First-principles data

CsLiCu2Br4 [I222] was studied in vdW-DF3-opt1, where its heat of formation equals -1.17 eV per atom.

Na2PdF3Br [Amm2, no. 38] was studied in AM05, where its heat of formation equals -1.85 eV per atom.

Zr2PtPd [Cmmm] was studied in r²SCAN, where its heat of formation equals -0.81 eV per atom.

ZrPt2Ge3 [Pm, no. 6] was studied in PBEsol, where its heat of formation equals -0.39 eV per atom.

Within PBEsol, SrNa2SiTe4 [I-42m] is found to have a heat of formation of -0.78 eV per atom.

In2GaAl3Sb6 [P-4m2] was studied in LDA, where its heat of formation equals -0.15 eV per atom.

Within r²SCAN, YOs2GeAs [I4mm, no. 107] is found to have a heat of formation of -0.49 eV per atom.

Within MACE-MPA-0+D3(BJ) (machine-learned potential), Ba2GaBiO6 [Fm-3m, no. 225] is found to have a heat of formation of -2.18 eV per atom.

TaWSi2As2 [P4mm, no. 99] was studied in MS-PBEl, where its heat of formation equals -0.27 eV per atom.

Within SCAN+rVV10, Hf4GeSi [I422, no. 97] (remark: doubtful: it includes the strain energy of another functional's geometry) is found to have a heat of formation of -0.74 eV per atom.

Within SevenNet-0 (machine-learned potential), K3Cd2Cl7 [I4/mmm] is found to have a heat of formation of -1.59 eV per atom.

Within BLYP, SnZn3Te4 [P-43m] is found to have a heat of formation of -0.39 eV per atom.

In2GaAlSb4 [Cm, no. 8] was studied in r2SCAN+D3(BJ) (remark: doubtful: it includes the strain energy of another functional's geometry), where its heat of formation equals -0.19 eV per atom.

CaZn2GaAl [Imm2, no. 44] was studied in MACE-MPA-0 (machine-learned potential), where its heat of formation equals -0.33 eV per atom.

Pb4CdS5 [R-3m, no. 166] was studied in HSE06, where its heat of formation equals -0.57 eV per atom.

Sc2NbZn [P4/mmm] was studied in PET-MAD-S 1.6 (machine-learned potential), where its heat of formation equals -0.10 eV per atom.